TiZr<sub>2</sub>HfS<sub>8</sub> (space group P2), ultrathin sheet, 1 ML
functional: HSE06+D3
ionization energy: 6.88 eV